Boltzmann equation in r2SCAN run on AuSi₃C₄As (P3m1), temperature: 300 finished: mean lattice thermal conductivity at 300 K by the Boltzmann equation in r2SCAN = 114.28 W/(m K), lattice thermal conductivity in r2SCAN at 300 K in the worst direction = 43.85 W/(m K), ratio of the lattice thermal conductivity in r2SCAN at 300 K in the best direction to that in the worst = 3.4, mean width of the phonons, as a share of their frequency, in r2SCAN at 300 K = 0.3 %, share of the lattice thermal conductivity that is tunnelling between modes at 300 K by the Boltzmann equation in r2SCAN = 0.05 %
Boltzmann equation in r2SCAN run on ordered Sn₀.₅Ge₀.₅Te (Cm), temperature: 300 finished: mean lattice thermal conductivity at 300 K by the Boltzmann equation in r2SCAN = 1.64 W/(m K), lattice thermal conductivity in its worst direction at 300 K by the Boltzmann equation in r2SCAN = 0.98 W/(m K), ratio of the best direction's lattice thermal conductivity to the worst's at 300 K by the Boltzmann equation in r2SCAN = 2.02, mean width of the phonons, as a share of their frequency, at 300 K by the Boltzmann equation in r2SCAN = 2.63 %, share of the lattice thermal conductivity that is tunnelling between modes at 300 K by the Boltzmann equation in r2SCAN = 6.20 %
Boltzmann equation in r2SCAN run on CdTe₂ (Pa3̄), temperature: 300 finished: mean lattice thermal conductivity at 300 K by the Boltzmann equation in r2SCAN = 0.71 W/(m K), lattice thermal conductivity in its worst direction at 300 K by the Boltzmann equation in r2SCAN = 0.71 W/(m K), ratio of the best direction's lattice thermal conductivity to the worst's at 300 K by the Boltzmann equation in r2SCAN = 1.00, mean width of the phonons, as a share of their frequency, in r2SCAN at 300 K = 7.7 %
Boltzmann equation in r2SCAN run on BaMg3Al2Si2O10F2 (C2), temperature: 300 finished: mean lattice thermal conductivity at 300 K by the Boltzmann equation in r2SCAN = 4.60 W/(m K), lattice thermal conductivity in r2SCAN at 300 K in the worst direction = 1.89 W/(m K), ratio of the lattice thermal conductivity in r2SCAN at 300 K in the best direction to that in the worst = 3.2, mean width of the phonons, as a share of their frequency, in r2SCAN at 300 K = 1.5 %, share of the lattice thermal conductivity that is tunnelling between modes at 300 K by the Boltzmann equation in r2SCAN = 11.16 %
Boltzmann equation in r2SCAN run on Ba₃Ru₂O₁₀ (P3), temperature: 300 (remark: without scattering by spins) finished: mean lattice thermal conductivity at 300 K by the Boltzmann equation in r2SCAN = 0.45 W/(m K), lattice thermal conductivity in its worst direction at 300 K by the Boltzmann equation in r2SCAN = 0.43 W/(m K), ratio of the best direction's lattice thermal conductivity to the worst's at 300 K by the Boltzmann equation in r2SCAN = 1.11
Boltzmann equation in r2SCAN+rVV10 run on LiInSi (F4̄3m), temperature: 300 finished: mean lattice thermal conductivity at 300 K by the Boltzmann equation in r2SCAN = 11.90 W/(m K), lattice thermal conductivity in its worst direction at 300 K by the Boltzmann equation in r2SCAN = 11.90 W/(m K), ratio of the best direction's lattice thermal conductivity to the worst's at 300 K by the Boltzmann equation in r2SCAN = 1.00, mean width of the phonons, as a share of their frequency, in r2SCAN with dispersion forces at 300 K = 1.6 %, share of the lattice thermal conductivity that is tunnelling between modes at 300 K by the Boltzmann equation in r2SCAN = 0.66 %
Boltzmann equation in r2SCAN run on ordered Ge₀.₅Si₀.₅O₂ (Cmmm), temperature: 300 finished: mean lattice thermal conductivity at 300 K by the Boltzmann equation in r2SCAN = 52.64 W/(m K), lattice thermal conductivity in r2SCAN at 300 K in the worst direction = 40.9 W/(m K), ratio of the best direction's lattice thermal conductivity to the worst's at 300 K by the Boltzmann equation in r2SCAN = 1.68, mean width of the phonons, as a share of their frequency, at 300 K by the Boltzmann equation in r2SCAN = 0.70 %, share of the lattice thermal conductivity that is tunnelling between modes at 300 K by the Boltzmann equation in r2SCAN = 0.70 %
Boltzmann equation in r2SCAN+rVV10 run on ZrIBr (Cm), temperature: 300 finished: mean lattice thermal conductivity at 300 K by the Boltzmann equation in r2SCAN = 8.33 W/(m K), lattice thermal conductivity in its worst direction at 300 K by the Boltzmann equation in r2SCAN = 1.03 W/(m K), ratio of the best direction's lattice thermal conductivity to the worst's at 300 K by the Boltzmann equation in r2SCAN = 12.94, mean width of the phonons, as a share of their frequency, at 300 K by the Boltzmann equation in r2SCAN = 0.73 %, share of the lattice thermal conductivity that is tunnelling between modes at 300 K by the Boltzmann equation in r2SCAN = 0.36 %
Boltzmann equation in r2SCAN run on alpha-NaAlO₂, temperature: 300, grain: 20 finished: mean lattice thermal conductivity at 300 K by the Boltzmann equation in r2SCAN = 23.00 W/(m K), lattice thermal conductivity in its worst direction at 300 K by the Boltzmann equation in r2SCAN = 13.28 W/(m K), ratio of the best direction's lattice thermal conductivity to the worst's at 300 K by the Boltzmann equation in r2SCAN = 2.10, mean width of the phonons, as a share of their frequency, at 300 K by the Boltzmann equation in r2SCAN = 1.06 %, share of the lattice thermal conductivity that is tunnelling between modes at 300 K by the Boltzmann equation in r2SCAN = 1.03 %, mean lattice thermal conductivity in r2SCAN at 300 K in grains of 20 nm = 11.7 W/(m K)
Boltzmann equation in r2SCAN run on Tl₂GaGe₂Si₂BO₁₂ (I4̄), temperature: 300 finished: mean lattice thermal conductivity at 300 K by the Boltzmann equation in r2SCAN = 0.87 W/(m K), lattice thermal conductivity in its worst direction at 300 K by the Boltzmann equation in r2SCAN = 0.84 W/(m K), ratio of the best direction's lattice thermal conductivity to the worst's at 300 K by the Boltzmann equation in r2SCAN = 1.10, mean width of the phonons, as a share of their frequency, in r2SCAN at 300 K = 4.9 %, share of the lattice thermal conductivity that is tunnelling between modes in r2SCAN at 300 K = 75 %
Boltzmann equation in r2SCAN run on CaPt₃O₆ (Cmmm), temperature: 300 finished: mean lattice thermal conductivity at 300 K by the Boltzmann equation in r2SCAN = 42.63 W/(m K), lattice thermal conductivity in its worst direction at 300 K by the Boltzmann equation in r2SCAN = 35.40 W/(m K), ratio of the best direction's lattice thermal conductivity to the worst's at 300 K by the Boltzmann equation in r2SCAN = 1.42, mean width of the phonons, as a share of their frequency, at 300 K by the Boltzmann equation in r2SCAN = 0.60 %, share of the lattice thermal conductivity that is tunnelling between modes at 300 K by the Boltzmann equation in r2SCAN = 0.00 %
Boltzmann equation in r2SCAN run on TlInSe₂ (R3m), temperature: 300 finished: mean lattice thermal conductivity at 300 K by the Boltzmann equation in r2SCAN = 0.93 W/(m K), lattice thermal conductivity in its worst direction at 300 K by the Boltzmann equation in r2SCAN = 0.70 W/(m K), ratio of the best direction's lattice thermal conductivity to the worst's at 300 K by the Boltzmann equation in r2SCAN = 1.52, mean width of the phonons, as a share of their frequency, at 300 K by the Boltzmann equation in r2SCAN = 5.77 %, share of the lattice thermal conductivity that is tunnelling between modes at 300 K by the Boltzmann equation in r2SCAN = 14.42 %